crystal & system & theory & remark & result \\
\hline
Zn on Hf's site near the interface of amorphous HfO2 on amorphous In3GaZn2O8 & 2.0 Å into the amorphous HfO2 from interface 1, at a site bonded to 8 O & HISS & one site in one model; a metastable level in HSE06; involves a charge at which the stack's own anions bond to each other; not converged with the cell's size; the same calculation in HSE06 missed its lab check & (+2/+1) charge transition level above the VBM of amorphous In$_{3}$GaZn$_{2}$O$_{8}$ 2.36 eV \\
Zn-on-Al substitutional defect near the amorphous Al$_{2}$O$_{3}$/amorphous In$_{3}$GaZn$_{2}$O$_{8}$ heterointerface & 5-coordinated site (all O) in amorphous In$_{3}$GaZn$_{2}$O$_{8}$, 0.3 Å away from interface 1 & HSE06 & one site in one model; involves a charge at which the stack's own anions bond to each other; not converged with the cell's size; this method missed its lab check & (+1/-1) charge transition level above the VBM of amorphous In$_{3}$GaZn$_{2}$O$_{8}$ 1.07 eV; (+1/-1) charge transition level below the CBM of amorphous In$_{3}$GaZn$_{2}$O$_{8}$ 1.20 eV; (+1/-1) charge transition level above the VBM of amorphous Al$_{2}$O$_{3}$ 0.90 eV; (+1/-1) charge transition level below the CBM of amorphous Al$_{2}$O$_{3}$ 4.54 eV \\